First-principles data

4H-carborundum, vacancy-O pair ($\mathrm{V_{Si}}$–$\mathrm{O_{i}}$), 4H polytype, charge -1, spin 1/2, on the hexagonal site of Si, about Cs symmetry, nucleus: Si with 4 C at 1.82 to 1.89 Å, 1.82 Å from the atom with the most spin, mean of 2 alike | DD-PBE0 on HSE06 geometries | Voronoi spin population of the atom 0.014 electrons
elemental silicon, vacancy-H pair ($\mathrm{V_{Si}}$–$\mathrm{H_{i}}$), charge 0, spin 1/2, about Cs symmetry, nucleus: Si with 4 Si at 2.36 Å, 3.8 Å from the atom with the most spin | r²SCAN on HSE06 geometries | Voronoi spin population of the atom 0.037 electrons
monoclinic hafnium dioxide, Si dopant on a Hf site (SiHf), charge +1, spin 1/2, about C1 symmetry, nucleus: Hf with 7 O at 2.03 to 2.27 Å, 2.15 Å from the atom with the most spin | PBEsol on HSE06 geometries | Voronoi spin population of the atom -0.001 electrons